Calculations on Bi on the Se site in Al<sub>2</sub>CuAsSe<sub>2</sub> in I-4m2, #119 (1-in-10 replacement) with AK13 yield a total magnetization of the cell of 1 μB and a largest local spin magnetic moment μ<sub>spin</sub> of 0.292 μB.
Calculations on a W-for-vanadium substitution in a sheet of VPtSe4 (vanadium platinum selenide) (1 of 6 replaced) with HSEsol yield a total magnetization of the cell of 5 μB and a largest local spin magnetic moment μ<sub>spin</sub> of 1.700 μB.
Calculations on Zn on the Si site in beta-cristobalite SiO<sub>2</sub> in I-42d, #122 (1-in-8 replacement) with WC yield a total magnetization of the cell of 2 μB and a largest local spin magnetic moment μ<sub>spin</sub> of 0.237 μB.
Calculations on Pt on the Li site in ZrBa<sub>2</sub>Li<sub>2</sub>S<sub>5</sub> in C2/m, #12 (1-in-6 replacement) with LDA yield a total magnetization of the cell of 0.999 μB and a largest local spin magnetic moment μ<sub>spin</sub> of 0.348 μB.